{"compound": "hydroxylated monoclinic HfO2(-111), with 2.3 terminal OH and 2.3 bridging OH per nm²", "system": "reaction O-H* + MoCl5 → O-MoCl4* + HCl (with that O pulled off the surface), 1.31 nm² cell", "method": "r2SCAN+rVV10", "remark": "other bonds change too", "Mo–O bond length of the newly formed bond in the product [Å]": 1.68}